compound, space group, system, method, remark, magnetic moment [μB/atom]
Co8Cu2TaTi, "R3m, No. 160", "-3% strain along [0001], no Poisson relaxation", vdW-DF-C09, doubtful, 0.44
Hf2O8TiV, "P2, No. 3", "+2.4% strain along [010], no Poisson relaxation", GGA-PBEsol, -, 0.08
CoFeMn2Ti2V2, "P4mm, No. 99", uniaxially strained by -1% along [001], GGA-PBEsol, -, 0.08
Fe2CoNi, P4/mmm, -2% biaxial strain in the (001) plane, GGA-PBEsol, -, 1.96
Ni5Th, "P6/mmm, No. 191", -0.75% isotropic strain within the (0001) plane, GGA-PBEsol, -, 0.16
NbMo2ReS8, P-6m2, -1.5% biaxial strain in the (0001) plane, PBE+D3(BJ), -, 0.04
Eu2LuNi2P3, "Cmcm, No. 63", -, PBE+U, -, 1.75
MnCdNF, P-6m2, at 5 GPa, GGA-PBEsol, -, 1.25
Hf2MoNbO8, "Amm2, No. 38", -, GGA-PBE, "doubtful: the run may have ended in a false, metastable or unconverged electronic or spin state", 0.00
MnO4PdRb3, "Cmcm, No. 63", -, r²SCAN, -, 0.00
CrTiCN, Cm, +2.4% uniaxial strain along [010], revPBE, -, 0.00
Co2FePt, "Pmm2, No. 25", uniaxially strained by +1.6% along [010], LDA, -, 1.53
GdAg2Zn9, P63/mmc, -, PBE+U, -, 0.61
CsMoO3, "Pm-3m, No. 221", in the CsMoF3 lattice, LAK, -, 0.07
EuHgInNa, "P4/nmm, No. 129", -, r²SCAN, -, 1.79
ReSe2Te2W, "P-6m2, No. 187", -, GGA-PBEsol, -, 0.00